Calculated properties

With r2SCAN meta-GGA, we obtain for the (1 0 1) MnP-type tungsten phosphide surface [Pnma, no. 62] a work function Φ of 4.72 eV. Calculations on Ti4O7 [P1] with r2SCAN+U yield a net magnetization of 0.00 Bohr magnetons per atom. With r2SCAN meta-GGA, we obtain for La3Pd4 [R-3] a crystallographic density Dx of 8.50 g/cc, an energy above the lowest-energy combination of other phases of 8 meV/atom, a cohesive energy (E_coh) of 4.88 eV/atom and a D(EF) of 0.60 per eV per atom. With TASK, we obtain for monoclinic BaSnO2 [Cc, no. 9] a calculated TASK lowest direct band gap minus fundamental band gap of 0.00 eV. Calculations on the (0 0 1) tetragonal RbB2PO6 surface [I4_1/acd, no. 142] with r2SCAN meta-GGA yield an E_surf of 0.18 J/m². Calculations on monoclinic Ge3As2Te6 [Cm, no. 8] with rev-vdW-DF2 yield an energy above the lowest-energy combination of other phases of 4 meV/atom. Calculations on monoclinic CsRbAgIn3Te6 [C2/c, no. 15] with HSE06 hybrid DFT yield a calculated band gap of 1.86 eV. Calculations on orthorhombic lithium metatitanate [Imm2, no. 44] with r2SCAN+U yield a crystallographic density Dx of 3.53 g/cc and an energy above the lowest-energy combination of other phases of 17 meV/atom. When Li2TiO3 (C2/c) is measured, the density is 3418 kg/m³. With r2SCAN+rVV10, we obtain for cubic AlHf4Se4S4 [F-43m, no. 216] a rigidity modulus of 29 GPa and a Young's modulus of 76 GPa. With r2SCAN meta-GGA, we obtain for TiTaCS2 [Pnma] a transport spin polarization (negative if minority spins dominate) of 0.00 %, a ħω_p (minimum over directions) of 0.71 eV, a ħω_p (largest principal component) of 4.80 eV, a ρλ product of 21.2 10⁻¹⁶ Ω m², a ρλ along the best axis of 13.4 10⁻¹⁶ Ω m² and a ρλ along the worst axis of 539.5 10⁻¹⁶ Ω m². Calculations on orthorhombic magnesium orthostannate [Pbam, no. 55] with r2SCAN meta-GGA yield a crystallographic density Dx of 4.95 g/cc, an energy above the lowest-energy combination of other phases of 43 meV/atom and a cohesive energy (E_coh) of 5.05 eV/atom. Experiment gives Mg2SnO4 (spinel, Fd-3m) a density of 4.864 g/cm³ (X-ray density). Calculations on calcite-type gallium borate [R-3c, no. 167] with r2SCAN meta-GGA yield an electronic dielectric constant of 3.46, a minimum optical phonon frequency at q = 0 of 221 cm-1, a maximum phonon frequency ω_max at Γ (with NAC) of 1424 cm-1 and an average frequency of the IR-active modes of 294 cm-1.